First-principles data

magnesium impurity at the CSL Σ9 (221)[1-10] symmetric tilt boundary in fcc copper, solute coverage of one atom per 0.77 nm² | RPBE (remark: only its sign in r2SCAN was checked against measurements) | Rice-Wang change in the work of separation per solute atom (negative if embrittling) (solute left where the cleavage finds it): -0.06 eV